First-principles data

PET-OMAD-S (machine-learned potential) run on CdHgSeTe (P3m1) finished: volume = 31.4 Å³ per atom